{"formula": "aqueous cleavage of the Ge-S bond of Ge(OH)3-SGeH3 (a cluster model of sulfur-passivated germanium) by OH⁻", "case": "3 further explicit waters, etchant at 1 mol/L, associative path", "xc": "ωB97M-V/SMD//B3LYP-D4", "remark": "this method missed its lab check; the change with temperature is unreliable", "overall free-energy barrier ΔG‡ (80 °C, largest climb from the reactants or any earlier minimum) [kJ/mol]": 43.6, "base-10 logarithm of the per-bond Eyring rate in s⁻¹ at 80 °C and an etchant concentration of 1 mol L⁻¹": 6.4}
{"formula": "H₃O⁺-assisted cleavage of the Si–O bond by HF in water for the SiF₃-OSi(OH)₃ cluster model of SiO₂", "case": "3 further explicit waters, etchant at 1 mol/L, its parts already together, associative path", "xc": "ωB97M-V/SMD//B3LYP-D4", "remark": "this method missed its lab check; the change with temperature is unreliable", "overall free-energy barrier ΔG‡ (80 °C, largest climb from the reactants or any earlier minimum) [kJ/mol]": 50.8, "log10 k (Eyring, per bond, k in s⁻¹, 80 °C, 1 M preassociated etchant)": 5.4}
{"formula": "Si(CH₃)₂(OH)–OSiH₃ + H₃PO₄ (aqueous Si–O cleavage, low-k organosilicate cluster model)", "case": "3 further explicit waters, etchant at 1 mol/L, direct path with no adduct", "xc": "ωB97M-V/SMD//B3LYP-D4", "remark": "this method missed its lab check; the change with temperature is unreliable", "overall free-energy barrier ΔG‡ (80 °C, largest climb from the reactants or any earlier minimum) [kJ/mol]": 109.8, "base-10 logarithm of the per-bond Eyring rate in s⁻¹ at 80 °C and an etchant concentration of 1 mol L⁻¹": -3.4, "overall free-energy barrier ΔG‡ (160 °C, largest climb from the reactants or any earlier minimum) [kJ/mol]": 127.3, "base-10 logarithm of the per-bond Eyring rate in s⁻¹ at 160 °C and an etchant concentration of 1 mol L⁻¹": -2.4}
{"formula": "the aqueous cleavage of the Si-O bond of Si(NH2)3-OSiH3 (a cluster model of silicon oxynitride) by HF with H3O⁺", "case": "3 further explicit waters, etchant at 1 mol/L, its parts already together, associative path", "xc": "ωB97M-V/SMD//B3LYP-D4", "remark": "this method missed its lab check; the change with temperature is unreliable; probably overstates the barrier, as another protonated group would leave first", "maximum Gibbs energy rise from the reactants or any on- or off-path minimum to a later transition state at 80 °C [kJ/mol]": 98.5, "log10 k (Eyring, per bond, k in s⁻¹, 80 °C, 1 M preassociated etchant)": -1.7}
{"formula": "W–O bond-breaking reaction with two HF in aqueous etching of WO₃, modeled by the WO₂(OH)-OWO₂OH cluster", "case": "3 further explicit waters, etchant at 1 mol/L, its parts already together, a path on which the metal first binds the new group", "xc": "ωB97M-V/SMD//B3LYP-D4", "remark": "this method missed its lab check; the change with temperature is unreliable; rough, as its top isn't a saddle; the metal has fewer neighbors than in many solids, so may react far more easily than its film; the metal may hold too few waters; ωB97M-V's barriers on metals are below measured ones; forms with a further bridge, which can be much lower, were left out", "overall free-energy barrier ΔG‡ (80 °C, largest climb from the reactants or any earlier minimum) [kJ/mol]": 47.3, "log10 k (Eyring, per bond, k in s⁻¹, 80 °C, 1 M preassociated etchant)": 5.9}
{"formula": "the aqueous cleavage of the Si-O bond of Si(OH)2(O⁻)-OSiH3 (a cluster model of SiO2 in an alkali) by OH⁻", "case": "3 further explicit waters, etchant at 1 mol/L, associative path", "xc": "ωB97M-V/SMD//B3LYP-D4", "remark": "this method missed its lab check; the change with temperature is unreliable; continuum solvation is poor at so high a charge", "overall free-energy barrier ΔG‡ (80 °C, largest climb from the reactants or any earlier minimum) [kJ/mol]": 64.6, "base-10 logarithm of the per-bond Eyring rate in s⁻¹ at 80 °C and an etchant concentration of 1 mol L⁻¹": 3.3}
{"formula": "aqueous cleavage of the Si-O bond of Si(OSi(OH)3)2(OH)-OSi(OH)3 (a cluster model of SiO2) by HF", "case": "3 further explicit waters, etchant at 1 mol/L, associative path", "xc": "ωB97M-V/SMD//B3LYP-D4", "remark": "this method missed its lab check; the change with temperature is unreliable", "overall free-energy barrier ΔG‡ (80 °C, largest climb from the reactants or any earlier minimum) [kJ/mol]": 73.6, "base-10 logarithm of the per-bond Eyring rate in s⁻¹ at 80 °C and an etchant concentration of 1 mol L⁻¹": 2.0}
{"formula": "the aqueous cleavage of the Ti-N bond of TiF3-NH2 (a cluster model of the oxidised surface of a nitride of Ti) by HF with H3O⁺", "case": "3 further explicit waters, etchant at 1 mol/L, its parts already together, a path on which the metal first binds the new group", "xc": "ωB97M-V/SMD//B3LYP-D4", "remark": "this method missed its lab check; the change with temperature is unreliable; the metal has fewer neighbors than in many solids, so may react far more easily than its film; the metal may hold too few waters; ωB97M-V's barriers on metals are below measured ones", "overall free-energy barrier ΔG‡ (80 °C, largest climb from the reactants or any earlier minimum) [kJ/mol]": 63.0, "log10 k (Eyring, per bond, k in s⁻¹, 80 °C, 1 M preassociated etchant)": 3.6}
{"formula": "the aqueous cleavage of the Si-O bond of Si(CH2Cl)(OH)2-OSiH3 (a cluster model of a low-k film or a silane's monolayer) by F⁻", "case": "3 further explicit waters, etchant at 1 mol/L, associative path", "xc": "ωB97M-V/SMD//B3LYP-D4", "remark": "this method missed its lab check; the change with temperature is unreliable", "overall free-energy barrier ΔG‡ (80 °C, largest climb from the reactants or any earlier minimum) [kJ/mol]": 74.3, "base-10 logarithm of the per-bond Eyring rate in s⁻¹ at 80 °C and an etchant concentration of 1 mol L⁻¹": 1.9}
{"formula": "the aqueous cleavage of the Si-Si bond of SiH(OSiH3)2-SiH3 (a cluster model of silicon's native oxide) by HF2⁻", "case": "3 further explicit waters, etchant at 1 mol/L, associative path", "xc": "ωB97M-V/SMD//B3LYP-D4", "remark": "this method missed its lab check; the change with temperature is unreliable; rough, as its top isn't a saddle", "overall free-energy barrier ΔG‡ (80 °C, largest climb from the reactants or any earlier minimum) [kJ/mol]": 65.8, "base-10 logarithm of the per-bond Eyring rate in s⁻¹ at 80 °C and an etchant concentration of 1 mol L⁻¹": 3.1}
{"formula": "F⁻-promoted hydrolytic cleavage of the Si–N bond of SiF₃-NHSiH₃ (a cluster representing silicon nitride) in water", "case": "3 further explicit waters, etchant at 1 mol/L, associative path", "xc": "ωB97M-V/SMD//B3LYP-D4", "remark": "this method missed its lab check; the change with temperature is unreliable; another path, with a much lower barrier, may be taken instead; ωB97M-V's Si-N barriers are far below those from measured etch rates", "overall free-energy barrier ΔG‡ (80 °C, largest climb from the reactants or any earlier minimum) [kJ/mol]": 73.1, "base-10 logarithm of the per-bond Eyring rate in s⁻¹ at 80 °C and an etchant concentration of 1 mol L⁻¹": 2.1}
{"formula": "reaction of HCl with the tin silicate model compound Sn(OH)₃-OSi(OH)₃ to break the Sn–O bond under aqueous conditions", "case": "3 further explicit waters, etchant at 1 mol/L, its parts already together, a path on which the metal first binds the new group", "xc": "ωB97M-V/SMD//B3LYP-D4", "remark": "this method missed its lab check; the change with temperature is unreliable; the metal has fewer neighbors than in many solids, so may react far more easily than its film; the metal may hold too few waters; ωB97M-V's barriers on metals are below measured ones; forms with a further bridge, which can be much lower, were left out", "overall free-energy barrier ΔG‡ (80 °C, largest climb from the reactants or any earlier minimum) [kJ/mol]": 53.5, "log10 k (Eyring, per bond, k in s⁻¹, 80 °C, 1 M preassociated etchant)": 5.0}